r2SCAN+rVV10 predicts that α-In2Se3-prototype monolayer AlInSSe2 (top to bottom Se-In-S-Al-Se) (the polar form is the one with its fourfold metal below, uniform polarization reversal at fixed lattice, starting with the fourfold metal below and sixfold above, s is the path length over all atoms) (remark: not checked against measurements) has a ΔV at s = 2.34 Å (vacuum above minus vacuum below) of -0.08 V, a ΔV at s = 2.63 Å (vacuum above minus vacuum below) of 0.45 V, a ΔV at s = 3.03 Å (vacuum above minus vacuum below) of 1.14 V, a ΔV at s = 3.44 Å (vacuum above minus vacuum below) of 1.45 V, a ΔV at s = 3.82 Å (vacuum above minus vacuum below) of 1.60 V and a ΔV at s = 4.16 Å (vacuum above minus vacuum below) of 1.71 V.